{"formula": "aqueous reaction Zr(OSiH3)2(OH)-OSiH3 + HF (Zr–O cleavage, Zr silicate cluster model)", "case": "3 added explicit waters, c(etchant) = 1 mol/L, via initial addition of the new group to the metal", "xc": "r2SCAN-D4/SMD//B3LYP-D4", "remark": "this method missed its lab check; includes the metal's uptake of water; the metal may hold too few waters; forms with a further bridge, which can be much lower, were left out", "Gibbs energy of the product complex relative to the separated reactants (25 °C) [kJ/mol]": -38.5}